Simulation summary

Mg2Ga2Te2Se3 (space group No. 164) / optPBE-vdW (remark: without LO-TO splitting) / highest zone-center phonon 287 cm-1
C4H6N2Te3 (space group No. 14) / rVV10 (remark: without LO-TO splitting) / highest zone-center phonon 3096 cm-1
Cu3Ga2Sb (space group No. 123) / PET-OMAD-S (machine-learned potential) (remark: doubtful: it relaxed to a cell whose proportions differ from the given one's by over 8%; without LO-TO splitting) / highest zone-center phonon 177 cm-1
Ag2PtI3Br (space group No. 38) / PET-OMat-S (machine-learned potential) (remark: without LO-TO splitting) / highest zone-center phonon 220 cm-1
lithium perrhenate (space group No. 110) / PBE0 (remark: without LO-TO splitting) / highest zone-center phonon 1055 cm-1
UBC (space group Cmcm), +2.4% biaxial strain in the (001) plane / r2SCAN (remark: without LO-TO splitting) / highest zone-center phonon 907 cm-1
C7H8O2Te (space group P-1) / rVV10 (remark: without LO-TO splitting) / highest zone-center phonon 3146 cm-1
Mn2MoN (space group No. 160) / PET-OMat-S (machine-learned potential) (remark: without LO-TO splitting) / highest zone-center phonon 488 cm-1